First-principles data

Zn_i migration in W (space group Pm-3n) was studied in r2SCAN meta-GGA, where its Bader charge of Zn (at the transition state) equals -0.52 e, its magnetic moment of Zn (at the transition state) equals 0 μB, its relaxation volume (at the transition state) equals 18.0 Å³ and its shortest Zn-W distance (at the transition state) equals 2.17 Å. The complex formed by a Cl substitutional on S and a Zn vacancy in sphalerite (ZnS) (charge -1, atom: Zn with 3 S at 2.30 to 2.32 Å and 1 Cl at 2.44 Å, 2.4 Å from the defect) was studied in r2SCAN meta-GGA, where its Bader charge of Zn (ground state) equals 0.98 e and its change in the Bader charge of Zn (from the perfect crystal) equals 0.04 e. Within r2SCAN meta-GGA, a Zn interstitial defect in Ta5N6 (space group P63/mcm) is found to have a Bader charge of Zn of 1.23 e, a magnetic moment of Zn of 0 μB, a relaxation volume of 5.3 Å³ and a shortest Zn-N distance of 2.15 Å. Within r2SCAN on r2SCAN+rVV10 geometries, a surface Zn atom (bonded to 3 O, and to O of the adsorbate; 1.3 Å below the adsorbate-free surface's top heavy atom; one of 2 alike) beside the adsorbed product of the step OH* + H2O2 → OOH* + H2O on hydroxyl-terminated wurtzite ZnO(0001) with bridging OH at a surface density of 5.6 nm⁻² (adsorbate coverage of 0.92 per nm²) (remark: the slab has an unscreened polarization field; the product may have lower forms) is found to have a Bader charge of Zn (ground state) of 1.27 e, a Bader charge of Zn (with the core hole, counting its charge) of 1.84 e and a range of the initial-state Zn 2p3/2 shifts over the like atoms (highest less lowest) of 0.25 eV.